Within ωB97M-V/SMD//B3LYP-D4, the second transition state in the aqueous cleavage of the Ge-O bond of Ge(OH)3-OSiH3 (a cluster model of SiGe's oxide) by OH⁻ (6 further explicit waters, etchant at 1 mol/L, associative path; at this point: H transfer) is found to have a WBI of the Ge–O bond to the leaving group of 0.60, an intrinsic atomic orbital (IAO) charge on the Ge center of 1.71 e and an IAO charge q(O) of the leaving atom of -1.01 e.